Calculated properties

| formula | system | functional | remark | result |
|---|---|---|---|---|
| amorphous mixed oxide of indium, gallium and zinc in the atomic proportions 5:1:6 | O atom (bonded to 1 In, 1 Ga and 1 Zn; 3.00 Å from the defect) at an O vacancy (charge 0; the missing O was bonded to 3 In; nearest metals In at 1.5 Å, In at 2.2 Å, In at 2.6 Å, In at 3.5 Å and Zn at 3.5 Å) | HSE06 on r2SCAN geometries | such values missed their lab check; a learned potential made the glass; includes a lasting rearrangement of the glass | nuclear quadrupole coupling constant C_Q of ¹⁷O 3.89 MHz |
| pristine bixbyite Y2O3(111) after O-to-S substitution at 3.1 sites per nm² | 1.94 nm² cell | HSE06//r2SCAN+rVV10 | - | highest occupied state of the slab's upper half relative to the vacuum level -6.88 eV; conduction band minimum of the slab's upper half relative to vacuum -3.25 eV |